First-principles data

| Formula | Symmetry | Case | Method | Result |
|---|---|---|---|---|
| Ni3Cd | I4/mmm, no. 139 | in the Ni3Ga lattice | PET-OMat-S (machine-learned potential) | shear modulus (VRH average) 74.65 GPa; Hill Young's modulus EH 205.4 GPa; c11 332.6 GPa; c12 222.0 GPa; c13 262.3 GPa; c33 324.7 GPa |
| HfZrGeO6 | I4mm, no. 107 | - | MACE-MPA-0 (machine-learned potential) | volume 10.6 Å³/atom |
| CaSr2PdO5 | Immm | - | HSE06 hybrid DFT | computed Eg^dir 1.782 eV |
| In2AlSb3 | I4/mmm, no. 139 | - | r²SCAN-L | DOS within ~0.2 eV of EF 0.609 states/eV per atom |